First-principles data

| Crystal | Space group | Case | Theory | Remark | Result | experimental value |
|---|---|---|---|---|---|---|
| Sn5Nb6 | Immm | - | DFT (r2SCAN) | - | mass per unit volume 8.64 g/cm^3; E_compound − E_competing phases -12 meV atom⁻¹; atomisation energy per atom 5.17 eV per atom; DOS at EF 0.50 per eV per atom | density 8.6 g/cm³ |
| filled skutterudite Ru4CeAs12 | - | - | DFT (r2SCAN) | - | largest atomic magnetic moment 0.82 μB; saturation magnetisation μ_0M_s 0.00 T; unsigned degree of spin polarisation at EF 0.00 %; energy change from FM to the most stable non-FM ordering -27 meV per magnetic atom | - |
| Ga2MoTi3 | P-3m1 | - | DFT (r2SCAN) | - | G 79 GPa; elastic modulus (E) 201 GPa | - |
| GaMg2AgTe4 | I-4 | - | G₀W₀@r²SCAN | - | G0W0-corrected r2SCAN minimum direct band gap 2.39 eV; difference between the direct and fundamental band gaps (G0W0 from r2SCAN) 0.00 eV | - |
| Mn3Mg8O11 | R-3m | - | r²SCAN+U | - | net magnetization 0.00 μ_B/atom | - |
| CrMnCsF6 | Imma | - | r²SCAN+U | - | G 26 GPa; elastic modulus (E) 67 GPa | - |
| OsNdI | P-3m1 | - | optB88-vdW | - | mean atomic volume 31.0 Å³/atom | - |
| ZnBa4Si3 | Pmm2 | - | DFT (r2SCAN) | - | net magnetization 0.00 μ_B/atom | - |
| Al2InN3 | Cmc2_1 | - | hybrid DFT (HSE06) | - | mean atomic volume 11.8 Å³/atom | - |
| V2InO6 | C2/m | - | hybrid DFT (HSE06) | - | calculated minimum direct band gap 2.51 eV; mass per unit volume 5.02 g/cm^3; E_compound − E_competing phases 53 meV atom⁻¹ | - |
| Co3N | P6_322 | - | DFT (r2SCAN) | not an altermagnet | degree of spin polarisation of a current flowing in the best direction 0.00 %; maximum altermagnetic spin splitting 0.00 eV; average altermagnetic (AM) splitting of opposite-spin bands 0.000 eV | - |
| AlInCu2S4 | I-4 | - | DFT (r2SCAN) | - | mass per unit volume 4.18 g/cm^3; E_compound − E_competing phases 5 meV atom⁻¹; atomisation energy per atom 4.00 eV per atom | - |
| CaAl2O(BO3)2 | R-3c | - | r²SCANh | - | net magnetization 0.00 μ_B/atom | - |
| Rh2TbGe2 | I4/mmm | - | DFT (r2SCAN) | - | mass per unit volume 9.73 g/cm^3; E_compound − E_competing phases -41 meV atom⁻¹; DOS at EF 0.49 per eV per atom | - |
| SnGa4Sb2Te | I-42m | - | hybrid DFT (HSE06) | - | calculated VBM–CBM gap 0.79 eV | - |
| GaNiTa4 | P4/nbm | - | DFT (r2SCAN) | - | mean atomic volume 16.2 Å³/atom | - |
| Co3Y | Cmcm | (0 1 0) slab | DFT (r2SCAN) | - | work function 3.25 eV | - |
| Cu7V6O19 | P-1 | - | r²SCAN+U | - | G 34 GPa; elastic modulus (E) 95 GPa | - |
| Ti2AsTe2 | R-3m | - | r²SCAN+rVV10 | - | B0 44 GPa | - |
| Cu6Ca2P5 | I4/mmm | (1 0 5) slab | DFT (r2SCAN) | - | surface energy σ 0.76 J m⁻² | - |
| BaO | P6_3/mmc | - | r²SCAN+rVV10 | - | E_form -2.76 eV per atom | BaO (NaCl type, Fm-3m): formation enthalpy -553.5 kJ/mol (298 K) |
| CaY3Rh8 | R3m | - | DFT (r2SCAN) | - | G 64 GPa; elastic modulus (E) 169 GPa | - |
| Tl4AuRb | Pmma | - | DFT (r2SCAN) | - | E_form -0.14 eV per atom | - |
| Li3BN2 | P21/c | - | DFT (r2SCAN) | - | mass per unit volume 1.78 g/cm^3; E_compound − E_competing phases -203 meV atom⁻¹; atomisation energy per atom 4.38 eV per atom | density 1.74 g/cm³ (β, monoclinic, experimental density) |